Simulation summary

r²SCAN gives hafnium arsenide (Hf$_3$As$_2$) (No. 62) (remark: metallic, and in good metals electrons carry most of the heat) a bulk over shear modulus of 1.96, a longitudinal sound speed of 4.52 km/s, a transverse sound speed of 2.49 km/s, a mean sound speed of 2.78 km/s, a Debye temperature of 308 K and a minimum lattice thermal conductivity of 0.73 W/(m K).
r²SCAN gives Sc3GaO (Cmcm) (remark: metallic, and in good metals electrons carry most of the heat) a bulk over shear modulus of 1.41, a longitudinal sound speed of 6.89 km/s, a transverse sound speed of 4.16 km/s, a mean sound speed of 4.60 km/s, a Debye temperature of 536 K and a minimum lattice thermal conductivity of 1.3 W/(m K).